Simulation summary

formula & space group & case & theory & remark & result \\
\hline
isolated system of one neutral chromium atom and one neutral zirconium atom & - & zirconium projectile, chromium target at rest, energies in the laboratory system, classical scattering by the repulsive branch of the lowest state identified & scalar-relativistic r2SCAN & not checked against measurements & nuclear stopping cross section at 275 eV 459 eV Å²; nuclear stopping cross section at 826 eV 898 eV Å²; nuclear stopping cross section at 2754 eV 1690 eV Å²; nuclear stopping cross section at 8263 eV 2570 eV Å² \\
rutile vanadium(IV) oxide & P4_2/mnm & - & rev-vdW-DF2 & not checked against measurements; has imaginary modes; open d shells are described poorly without a U & harmonic formation free energy at 200 °C relative to solid V and gaseous O2 at 1 bar -2.230 eV per atom; harmonic formation free energy at 300 °C relative to solid V and gaseous O2 at 1 bar -2.172 eV per atom; harmonic formation free energy at 400 °C relative to solid V and gaseous O2 at 1 bar -2.116 eV per atom \\
orthorhombic Pca2_1 ZrO2 with Gd and Ce on 6.25% and 3.12% of the cation sites and compensating V_O on 1.56% of the O sites & - & fully relaxed, one Zr29Gd2CeO63 SQS, uniform switching through the tetragonal P4_2/nmc structure & r2SCAN+rVV10 & this method missed its lab check; real films switch at far lower fields & E_c,int from the path's maximum slope, forward direction 7.2 MV/cm; E_c (intrinsic, max. path slope, backward) 4.9 MV/cm \\
amorphous WO3 with 4.1 OH per nm² (a model of tungsten's native oxide) & - & reaction O-H* + MoO2Cl2 → O-MoO2Cl* + HCl at a full inhibitor layer of ethanol (bound by EtOH + OH* → C2H5O* + H2O; 3.4 per nm²), less one molecule per cell,, 1.46 nm² cell & rev-vdW-DF2//r2SCAN+rVV10 & not checked against measurements; one patch of a glass that a learned potential made & energy change of reaction from isolated reactants to adsorbed products -0.27 eV; ΔE_r for non-interacting reactants going to non-interacting products 0.12 eV \\